HfZrO4 (space group Pc), Sr on Hf's site next to Y on Hf's site, polar orthorhombic phase, Hf and Zr in alternate (001) planes, charge 0, spin 1/2, about C1 symmetry, nucleus: Sr with 8 O at 2.34 to 2.86 Å, part of the defect, 2.45 Å from the atom with the most spin by r2SCAN on HSE06 geometries (remark: a lower, rearranged state exists) → quadrupole coupling eQVzz/h of ⁸⁷Sr -85.9 MHz, net spin on the atom (in its Voronoi cell) 0.000 electrons
substitutional antimony on an zirconium site in a-Ru$_{50}$Zr$_{50}$, mean over sites by r²SCAN (remark: a learned potential made the glass) → Bader charge of Sb -0.23 e, Bader volume of Sb 21.6 Å³, magnetic moment of Sb 0 μB, distance from Sb to its nearest atom 2.68 Å
ordered ZnSe$_{0.25}$S$_{0.75}$ (space group P$\bar{4}$3m), interstitial Mn atom, an ordered alloy by HSE (remark: this charge state isn't settled) → distance from the Mn atom to its nearest neighbour, S (charge +2) 2.36 Å, distance from the Mn atom to its nearest neighbour, S (charge +1) 2.30 Å, distance from the Mn atom to its nearest neighbour, S (charge -1) 2.38 Å
baddeleyite-type HfO$_2$, Ti on the Hf site next to Ca on the Hf site, charge -1, spin 1/2, about C1 symmetry, nucleus: Hf with 7 O at 1.98 to 2.30 Å, 2.18 Å from the atom with the most spin by HSE (remark: this charge is never the stable one) → net spin on the atom (in its Voronoi cell) -0.014 electrons, net s spin on the atom (in its PAW sphere) -0.001 electrons, net p spin on the atom (in its PAW sphere) -0.001 electrons, net d spin on the atom (in its PAW sphere) -0.014 electrons
IrF$_6$ on Al/Ir-terminated IrAl(110) with 6.8 preadsorbed CH$_3$ per nm², 1.02 nm² cell by r2SCAN+rVV10//rev-vdW-DF2 (remark: the same calculation in rev-vdW-DF2 missed its lab check on clean surfaces; an adsorbed state may be short-lived) → adsorption energy (negative if bound) -4.30 eV
rock-salt MgO with 2 Zn for Mg in 16 formula units, one quasi-random cell, stress-free, space group Fmmm, pseudocubic axes a ≤ b ≤ c by DFT-LDA (remark: the same calculation in PBEsol on the r2SCAN+rVV10 structure missed its lab check) → optical permittivity along a 3.30, optical permittivity along b 3.30, optical permittivity along c 3.30
rhodium silicide RhSi (space group Pnma), Ca diffusion via vacancies, on Si's site, paired with a vacancy of Si, axes b < a < c by r²SCAN (remark: not checked against measurements; an upper bound; activation energies built on it missed their lab check) → migration barrier (along [010]) 1.96 eV, upper bound on the migration barrier (in all three dimensions) 2.56 eV, top of the highest hop in which the guest moves (above the lowest guest-vacancy pair) 0.52 eV
diamond-cubic Ge, interstitial Ti atom, at the measured lattice, charge +2, spin 1, about C3v symmetry, nucleus: Ge with 4 Ge at 2.44 to 2.45 Å, 6.19 Å from the atom with the most spin, mean of 6 alike by DD-PBE0 on HSE06 geometries (remark: the isotropic part lacks core polarization) → isotropic ⁷³Ge hyperfine coupling a -2.04 MHz, axial ⁷³Ge hyperfine coupling b (A∥ = a + 2b) -0.08 MHz